When the reaction [C2H3O2]* + Ru(acac)2(CO)2 → [C2H3O2]Ru(acac)2(CO)* + CO (Ru(acac)2(CO)2 = bis(acetylacetonato)dicarbonylruthenium) at a full inhibitor layer of acetic acid (bound by AcOH + OH* → C2H3O2* + H2O; 3.4 per nm²), less one molecule per cell, on a-SiO2 with a surface OH coverage of 4.1 per nm² (1.45 nm² cell, gas at 10 Pa) is calculated with transition-state theory on optB88-vdW//r2SCAN+rVV10 (remark: not checked against measurements; an unconfirmed saddle; one patch of a glass that a learned potential made; the separated products may be too high; the slab has a lower form; with estimated vibrations), the common logarithm of the net per-site reaction rate in s⁻¹ at 150 °C, competition from other reactions ignored is -19.5, the common logarithm of the net per-site reaction rate in s⁻¹ at 250 °C, competition from other reactions ignored is -16.4 and the common logarithm of the net per-site reaction rate in s⁻¹ at 350 °C, competition from other reactions ignored is -14.3.